Computed values

hcp Mg, -1.5% biaxial strain in the (10-10) plane by PET-OMAD-S (machine-learned potential) => strain energy 2.278 meV/atom, mean in-plane stress (negative in compression) -1.102 GPa
HfZr4O10 [I4/m], +0.5% biaxial strain in the (100) plane by r2SCAN => strain energy 0.880 meV/atom, mean in-plane stress (negative in compression) 2.539 GPa
monoclinic Si<sub>4</sub>C<sub>3</sub>Ge [Pm], -2% biaxial strain in the (001) plane by PET-MAD-S 1.6 (machine-learned potential) => strain energy 11.88 meV/atom, mean in-plane stress (negative in compression) -7.871 GPa
CuTe, sheet, +4.5% biaxial strain in its plane by PET-OMat-S (machine-learned potential) => strain energy 32.28 meV/atom, average in-plane stress (tensile positive) 3.041 N/m
Cd2HgS2Se [P3m1], +1.6% biaxial strain in the (0001) plane by PBE => strain energy 3.295 meV/atom, mean in-plane stress (negative in compression) 1.299 GPa
tetragonal HfTiO<sub>4</sub> [I-4m2], -1% biaxial strain in the (001) plane by PBEsol => strain energy 2.348 meV/atom, mean in-plane stress (negative in compression) -2.834 GPa
monoclinic WMo<sub>5</sub> [P2/m], -1% uniaxial strain along [100] by PBEsol (remark: doubtful) => strain energy 1.485 meV/atom
PbGeTi2O6 [I4mm], -1% biaxial strain in the (001) plane by PET-OMat-S (machine-learned potential) => strain energy 1.485 meV/atom, mean in-plane stress (negative in compression) -1.712 GPa